DFT results

Within SevenNet-l3i5 (machine-learned potential), tetragonal SrK2SiO4 (I-42m) is found to have an elastic stiffness coefficient c11 of 98.83 GPa, an elastic stiffness coefficient c12 of 0.70 GPa, an elastic stiffness coefficient c13 of 18.79 GPa, an elastic stiffness coefficient c33 of 148.0 GPa and an elastic stiffness coefficient c44 of 6.15 GPa.
tetragonal GaNaGeO4 (I-4) was studied in MS1, where its formation energy from the elements equals -1.91 eV atom⁻¹.
Within HSE06, tetragonal MoV (P4/nmm) (2/2 superlattice) is found to have a formation energy from the elements of -0.12 eV atom⁻¹.
tetragonal AuRaSeF (P4/nmm) (under biaxial strain of -1.5% in the (110) plane) was studied in PBEsol, where its volume per atom equals 22.3 Å^3/atom.